Simulation summary

Task: estimate the r2SCAN meta-GGA result for GaNdGe2O7 (space group P2_1/c).
Answer: elastic constant C44 63.9 GPa, elastic constant C55 62.0 GPa, elastic constant C66 59.0 GPa, elastic constant C15 15.7 GPa, elastic constant C25 -1.2 GPa and elastic constant C35 -30.8 GPa

Q: What does r2SCAN meta-GGA give for AuScY2 (space group Imm2)?
A: The main component Vzz of the EFG tensor at Sc is 3.99 ×10²¹ V/m², the asymmetry parameter of the electric field gradient at Sc is 0.13, the magnitude of e²qQ/h at the Sc site is 21.2 MHz and the highest NQR transition frequency for Sc is 4.54 MHz.

Task: estimate the r2SCAN meta-GGA result for GdO2H2Cl (space group P2_1/m).
Answer: maximum spin moment within an atomic sphere 6.89 μ_B

Task: estimate the r²SCAN+rVV10 result for Ca12Bi4N3Se (space group Im-3m).
Answer: small-sphere absorption in water over the 400–700 nm range 6.4 μm²/μm³ and small-sphere absorption in water over the 700–1350 nm range 2.9 μm²/μm³